Relaxed structures from a DFT study of SiI4 adsorbed on bare monoclinic HfO2(-111)

They can include metastable forms and reference structures, such as a clean host or a free molecule. Learned potentials proposed many of the starting structures, and made any amorphous part.

A slab (Hf36I4O72Si), relaxed in r2SCAN+rVV10 with the first 36 atoms held:
113
Lattice="11.8704 0 0 -4.9449 11.0328 0 0 0 30" pbc="T T F"
O 7.925 3.174 5
O 2.319 6.852 5
O -3.286 10.529 5
O 10.59 0.415 5.448
O 4.985 4.093 5.448
O -0.62 7.771 5.448
O 4.385 0.5 5.553
O -1.22 4.177 5.553
O 5.045 7.855 5.553
O 8.164 0.628 5.949
Hf 9.442 2.306 5.904
O 2.559 4.306 5.949
Hf 3.837 5.984 5.904
O -3.046 7.983 5.949
Hf -1.768 9.662 5.904
O 1.771 1.988 6.135
O 8.036 5.665 6.135
O 2.431 9.343 6.135
Hf 3.791 2.556 6.16
Hf -1.815 6.234 6.16
Hf 4.451 9.911 6.16
Hf 6.25 0.095 6.445
Hf 0.579 0.316 6.425
Hf 0.645 3.773 6.445
Hf 6.844 3.994 6.425
Hf 6.91 7.45 6.445
Hf 1.239 7.671 6.425
O 5.826 2.099 6.943
O 0.221 5.776 6.943
O 6.486 9.454 6.943
O -0.571 2.208 7.154
O 5.695 5.886 7.154
O 0.089 9.564 7.154
O 8.513 3.061 7.492
O 2.908 6.738 7.492
O -2.697 10.416 7.492
O 3.733 2.895 8.134
O -1.866 6.568 8.13
O 4.397 10.244 8.128
O 6.633 0.179 8.496
O 1.036 3.858 8.5
O 7.296 7.538 8.496
O 0.228 0.262 8.732
O 6.488 3.943 8.734
O 0.886 7.614 8.735
Hf 5.479 2.028 9.037
Hf -0.114 5.699 9.035
Hf 6.147 9.376 9.031
O 4.214 0.428 9.201
O -1.388 4.108 9.2
O 4.871 7.785 9.195
Hf -0.287 2.237 9.269
Hf 5.977 5.921 9.282
Hf 0.374 9.594 9.273
Hf 8.538 3.539 9.492
Hf 2.934 7.212 9.506
Hf -2.671 10.89 9.499
O 9.642 1.669 9.566
O 4.038 5.348 9.585
O -1.569 9.027 9.571
Hf 8.37 0.077 9.732
Hf -2.837 7.434 9.738
Hf 2.771 3.753 9.758
O 8.029 5.517 10.037
O 2.42 9.191 10.04
O 1.763 1.835 10.05
O 7.222 1.92 10.265
O 1.619 5.595 10.293
O -3.992 9.271 10.28
O -1.085 6.572 10.639
O 5.178 10.242 10.638
O 4.507 2.875 10.656
O -0.266 2.694 11.277
O 6.012 6.423 11.283
O 0.393 10.059 11.288
O 8.838 3.564 11.606
O 3.209 7.256 11.638
O -2.392 10.921 11.618
O 8.024 0.005 11.813
O -3.17 7.359 11.828
O 2.418 3.67 11.853
Hf 1.416 1.769 12.332
Hf 7.602 2 12.312
Hf 7.676 5.463 12.326
Hf 2.067 9.135 12.345
Hf -3.603 9.355 12.333
Hf 2.01 5.679 12.351
O 0.218 0.113 12.634
Hf 4.467 3.221 12.646
O 6.489 3.79 12.564
Hf -1.141 6.891 12.611
Hf 5.123 10.592 12.603
O 0.879 7.455 12.674
O 5.703 1.468 12.85
Hf -1.211 3.473 12.839
O 0.071 5.131 12.774
Hf 5.082 7.153 12.9
O 6.358 8.837 12.862
Hf -0.53 10.819 12.879
O 9.458 1.6 13.222
O 3.921 5.268 13.161
O -1.74 8.959 13.23
O 3.257 1.661 13.327
O -2.339 5.356 13.323
O 3.927 9.078 13.31
O 0.297 2.587 13.774
O 6.62 6.269 13.766
O 0.992 9.955 13.779
I 1.721 4.12 15.688
I 5.564 3.598 15.927
I 4.027 7.366 16.063
Si 3.726 5.016 16.734
I 3.666 4.914 19.166

A slab (Hf36I4O72Si), relaxed in r2SCAN+rVV10 with the first 36 atoms held:
113
Lattice="11.8704 0 0 -4.9449 11.0328 0 0 0 30" pbc="T T F"
O 7.925 3.174 5
O 2.319 6.852 5
O -3.286 10.529 5
O 10.59 0.415 5.448
O 4.985 4.093 5.448
O -0.62 7.771 5.448
O 4.385 0.5 5.553
O -1.22 4.177 5.553
O 5.045 7.855 5.553
O 8.164 0.628 5.949
Hf 9.442 2.306 5.904
O 2.559 4.306 5.949
Hf 3.837 5.984 5.904
O -3.046 7.983 5.949
Hf -1.768 9.662 5.904
O 1.771 1.988 6.135
O 8.036 5.665 6.135
O 2.431 9.343 6.135
Hf 3.791 2.556 6.16
Hf -1.815 6.234 6.16
Hf 4.451 9.911 6.16
Hf 6.25 0.095 6.445
Hf 0.579 0.316 6.425
Hf 0.645 3.773 6.445
Hf 6.844 3.994 6.425
Hf 6.91 7.45 6.445
Hf 1.239 7.671 6.425
O 5.826 2.099 6.943
O 0.221 5.776 6.943
O 6.486 9.454 6.943
O -0.571 2.208 7.154
O 5.695 5.886 7.154
O 0.089 9.564 7.154
O 8.513 3.061 7.492
O 2.908 6.738 7.492
O -2.697 10.416 7.492
O 3.736 2.896 8.13
O -1.869 6.57 8.134
O 4.396 10.242 8.129
O 6.635 0.18 8.496
O 1.03 3.861 8.498
O 7.299 7.535 8.498
O 0.226 0.26 8.733
O 6.491 3.943 8.733
O 0.886 7.616 8.734
Hf 5.484 2.025 9.031
Hf -0.121 5.704 9.042
Hf 6.148 9.375 9.03
O 4.215 0.43 9.197
O -1.391 4.108 9.202
O 4.874 7.784 9.199
Hf -0.288 2.238 9.268
Hf 5.981 5.92 9.278
Hf 0.373 9.593 9.273
Hf 8.537 3.539 9.498
Hf 2.934 7.212 9.504
Hf -2.67 10.891 9.496
O 9.639 1.669 9.567
O 4.041 5.348 9.579
O -1.568 9.027 9.574
Hf 8.37 0.077 9.736
Hf 2.765 3.759 9.743
Hf -2.831 7.428 9.754
O 1.764 1.839 10.037
O 8.027 5.516 10.05
O 2.421 9.19 10.044
O 7.217 1.92 10.274
O 1.62 5.596 10.285
O -3.988 9.268 10.28
O 4.512 2.883 10.643
O 5.177 10.241 10.637
O -1.087 6.57 10.655
O -0.267 2.695 11.275
O 6.009 6.41 11.287
O 0.394 10.067 11.284
O 8.826 3.559 11.614
O 3.216 7.245 11.63
O -2.388 10.936 11.614
O 8.026 0.005 11.819
O 2.42 3.675 11.834
O -3.168 7.357 11.85
Hf 1.419 1.771 12.322
Hf 7.604 2.001 12.325
Hf 2.007 5.678 12.346
Hf 2.067 9.135 12.34
Hf -3.607 9.363 12.329
Hf 7.673 5.462 12.352
O 0.218 0.112 12.622
Hf 4.464 3.224 12.612
O 6.484 3.79 12.628
O 0.882 7.457 12.643
Hf 5.125 10.587 12.602
Hf -1.139 6.885 12.652
O 5.693 1.474 12.837
O 0.072 5.13 12.775
Hf -1.2 3.461 12.852
Hf 5.076 7.148 12.882
O 6.358 8.833 12.856
Hf -0.531 10.828 12.872
O 9.466 1.595 13.225
O 3.901 5.263 13.191
O -1.755 8.99 13.235
O 3.262 1.686 13.335
O -2.344 5.337 13.328
O 3.934 9.06 13.299
O 0.32 2.572 13.762
O 6.599 6.28 13.781
O 0.989 9.956 13.772
I 1.481 4.285 15.887
I -0.693 7.542 15.993
I 3.263 7.826 16.254
Si 1.335 6.48 16.905
I 1.142 6.388 19.33

A slab (Hf36I4O72Si), relaxed in r2SCAN+rVV10 with the first 36 atoms held:
113
Lattice="11.8704 0 0 -4.9449 11.0328 0 0 0 30" pbc="T T F"
O 7.925 3.174 5
O 2.319 6.852 5
O -3.286 10.529 5
O 10.59 0.415 5.448
O 4.985 4.093 5.448
O -0.62 7.771 5.448
O 4.385 0.5 5.553
O -1.22 4.177 5.553
O 5.045 7.855 5.553
O 8.164 0.628 5.949
Hf 9.442 2.306 5.904
O 2.559 4.306 5.949
Hf 3.837 5.984 5.904
O -3.046 7.983 5.949
Hf -1.768 9.662 5.904
O 1.771 1.988 6.135
O 8.036 5.665 6.135
O 2.431 9.343 6.135
Hf 3.791 2.556 6.16
Hf -1.815 6.234 6.16
Hf 4.451 9.911 6.16
Hf 6.25 0.095 6.445
Hf 0.579 0.316 6.425
Hf 0.645 3.773 6.445
Hf 6.844 3.994 6.425
Hf 6.91 7.45 6.445
Hf 1.239 7.671 6.425
O 5.826 2.099 6.943
O 0.221 5.776 6.943
O 6.486 9.454 6.943
O -0.571 2.208 7.154
O 5.695 5.886 7.154
O 0.089 9.564 7.154
O 8.513 3.061 7.492
O 2.908 6.738 7.492
O -2.697 10.416 7.492
O 3.734 2.89 8.131
O -1.869 6.563 8.13
O 4.394 10.238 8.132
O 6.636 0.177 8.498
O 1.031 3.858 8.499
O 7.294 7.537 8.497
O 0.226 0.26 8.732
O 6.491 3.94 8.734
O 0.888 7.616 8.732
Hf 5.484 2.024 9.031
Hf -0.115 5.701 9.037
Hf 6.145 9.375 9.034
O 4.217 0.43 9.209
O -1.385 4.107 9.218
O 4.874 7.783 9.211
Hf -0.288 2.234 9.272
Hf 5.978 5.918 9.283
Hf 0.374 9.591 9.273
Hf 8.538 3.534 9.495
Hf 2.933 7.208 9.508
Hf -2.672 10.891 9.496
O 9.637 1.665 9.558
O 4.038 5.346 9.573
O -1.573 9.03 9.561
Hf 8.371 0.073 9.742
Hf 2.764 3.758 9.748
Hf -2.837 7.436 9.738
O 1.764 1.837 10.044
O 8.032 5.514 10.04
O 2.421 9.186 10.051
O 7.22 1.917 10.276
O 1.621 5.597 10.288
O -3.992 9.272 10.281
O 4.515 2.889 10.639
O -1.083 6.593 10.63
O 5.181 10.247 10.646
O -0.282 2.648 11.286
O 6.003 6.387 11.293
O 0.385 10.036 11.286
O 8.826 3.558 11.614
O 3.204 7.24 11.64
O -2.398 10.923 11.618
O 2.416 3.668 11.839
O -3.168 7.353 11.828
O 3.079 11.026 11.828
Hf 1.412 1.765 12.337
Hf 7.604 1.995 12.329
Hf 7.686 5.451 12.331
Hf 2.068 9.124 12.349
Hf -3.605 9.352 12.336
Hf 2.009 5.67 12.363
Hf 4.468 3.216 12.608
O 6.493 3.781 12.647
Hf -1.14 6.883 12.606
Hf 5.121 10.571 12.618
O 0.221 0.104 12.671
O 0.052 5.117 12.684
O 0.88 7.446 12.699
O 5.689 1.463 12.811
Hf -1.205 3.462 12.847
O 6.352 8.823 12.838
Hf 5.083 7.136 12.907
Hf -0.541 10.823 12.863
O 9.464 1.59 13.228
O 3.935 5.25 13.156
O -1.742 8.963 13.231
O 3.263 1.674 13.328
O -2.331 5.35 13.329
O 3.923 9.042 13.321
O 0.33 2.616 13.777
O 6.655 6.292 13.767
O 0.987 9.979 13.771
I 1.593 4.457 15.662
I 4.855 6.649 16.306
I 1.285 8.314 16.376
Si 2.517 6.321 16.981
I 2.419 5.782 19.356

A slab (Hf36I4O72Si), relaxed in r2SCAN+rVV10 with the first 36 atoms held:
113
Lattice="11.8704 0 0 -4.9449 11.0328 0 0 0 30" pbc="T T F"
O 7.925 3.174 5
O 2.319 6.852 5
O -3.286 10.529 5
O 10.59 0.415 5.448
O 4.985 4.093 5.448
O -0.62 7.771 5.448
O 4.385 0.5 5.553
O -1.22 4.177 5.553
O 5.045 7.855 5.553
O 8.164 0.628 5.949
Hf 9.442 2.306 5.904
O 2.559 4.306 5.949
Hf 3.837 5.984 5.904
O -3.046 7.983 5.949
Hf -1.768 9.662 5.904
O 1.771 1.988 6.135
O 8.036 5.665 6.135
O 2.431 9.343 6.135
Hf 3.791 2.556 6.16
Hf -1.815 6.234 6.16
Hf 4.451 9.911 6.16
Hf 6.25 0.095 6.445
Hf 0.579 0.316 6.425
Hf 0.645 3.773 6.445
Hf 6.844 3.994 6.425
Hf 6.91 7.45 6.445
Hf 1.239 7.671 6.425
O 5.826 2.099 6.943
O 0.221 5.776 6.943
O 6.486 9.454 6.943
O -0.571 2.208 7.154
O 5.695 5.886 7.154
O 0.089 9.564 7.154
O 8.513 3.061 7.492
O 2.908 6.738 7.492
O -2.697 10.416 7.492
O 3.732 2.905 8.132
O -1.865 6.573 8.121
O 4.4 10.261 8.131
O 6.645 0.184 8.498
O 1.035 3.848 8.503
O 7.293 7.542 8.493
O 0.234 0.278 8.729
O 6.486 3.943 8.732
O 0.887 7.621 8.74
Hf 5.483 2.027 9.025
Hf -0.099 5.7 9.039
Hf 6.138 9.383 9.036
O 4.216 0.428 9.163
O -1.385 4.101 9.198
O 4.866 7.791 9.19
Hf -0.3 2.249 9.287
Hf 5.977 5.937 9.284
Hf 0.388 9.599 9.281
Hf 8.531 3.546 9.483
Hf 2.923 7.205 9.522
Hf -2.658 10.878 9.465
O 9.642 1.68 9.581
O 4.049 5.352 9.579
O -1.552 9.025 9.592
Hf -2.841 7.43 9.72
Hf 8.379 0.076 9.75
Hf 2.768 3.797 9.755
O 1.773 1.833 10.048
O 8.016 5.519 10.031
O 2.439 9.193 10.049
O 7.225 1.93 10.281
O 1.623 5.593 10.281
O -3.978 9.288 10.258
O 4.497 2.861 10.635
O -1.14 6.512 10.612
O 5.192 10.256 10.644
O -0.24 2.705 11.343
O 6.019 6.476 11.283
O 0.449 10.162 11.266
O 8.878 3.579 11.595
O -2.354 10.948 11.584
O 3.233 7.242 11.65
O 8.056 0.019 11.844
O -3.17 7.385 11.808
O 2.39 3.672 11.855
Hf 1.537 1.712 12.177
Hf 7.622 2.003 12.327
Hf 7.636 5.512 12.33
O 0.811 7.494 12.327
Hf 2.095 9.117 12.34
Hf -3.596 9.365 12.308
Hf 2.032 5.696 12.452
O 0.263 0.162 12.562
Hf 4.503 3.216 12.591
O 6.524 3.791 12.552
Hf -1.133 6.926 12.563
Hf 5.157 10.604 12.632
Hf -1.302 3.553 12.817
O 0.075 5.124 12.836
O 6.392 8.854 12.841
O 5.748 1.476 12.918
Hf 5.044 7.165 12.92
Hf -0.486 10.818 12.878
O 4.064 5.178 12.984
O 9.511 1.666 13.215
O -1.722 8.976 13.189
O 3.271 1.656 13.303
O -2.36 5.386 13.257
O 3.975 9.085 13.273
O 6.606 6.299 13.784
O 0.992 9.902 13.768
O 0.404 2.518 13.9
I 2.412 6.685 15.197
Si 0.208 2.175 15.453
I 6.254 10.917 15.82
I -1.547 3.761 16.143
I 2.22 2.439 16.763
